HISS run on 4H-SiC, H–As defect pair (H_i–As_Si), quasi-cubic (k) Si site, total magnetic moment 0 μB for q = +2 and 1 μB for q = +1, metastable configuration for q = +2 (remark: one charge is never the lowest (negative U); the pair isn't bound at some charges; from an extrapolated curve; such values missed their lab check) finished: reorganisation energy λ for q = +1, starting at the q = +2 equilibrium geometry = 3.08 eV